First-principles data

DFT-r2SCAN gives NbIn2Br6 in C2/m a ⟨d_NN⟩ (In site, 5-fold coordination) of 3.329 Å.
DFT-r2SCAN gives In6O3N2 in C2/m a ⟨d_NN⟩ (In site, 5-fold coordination) of 2.454 Å.